Simulation summary

| crystal | space group | system | method | remark | result |
|---|---|---|---|---|---|
| β-Si3N4(0001) with 6.0 OH/nm² and 6.0 NH/nm² | - | band of the rock of CH3 bonded to Si (the highest in wavenumber of 3 such; 3 modes per cell) at the reacting site after the step O-H* + SiMe3(NMe2) → O-SiMe3* + HNMe2, cell area 1.5 nm² | DFT-PBEsol | not checked against measurements; the product may have lower forms; rough, from few k-points | total in-plane IR intensity per cell (both components added) 320 km/mol |
| diamond cubic silicon | Fd-3m, No. 227 | tin–gold defect pair (Sn_Si–Au_Si), charge +1, spin 1, about C3v symmetry, nucleus: Si with 3 Si at 2.34 to 2.36 Å and 1 Au at 2.42 Å, 2.42 Å from the atom with the most spin, mean of 3 alike | PBEsol on HSE06 geometries | the ground state is unsure; the isotropic part lacks core polarization | Si-29 contact hyperfine constant -25.2 MHz; A_dip(²⁹Si) (A∥ = A_iso + 2A_dip) -11.2 MHz |